Calculated properties

Cl6 Hf1 Na2 (space group #148) by r2SCAN+rVV10 => vibrational free energy (50 K) 30 meV/atom, vibrational free energy (100 K) 25 meV/atom, vibrational free energy (200 K) 4 meV/atom, vibrational free energy (298 K) -29 meV/atom, vibrational free energy (600 K) -170 meV/atom, vibrational free energy (1000 K) -416 meV/atom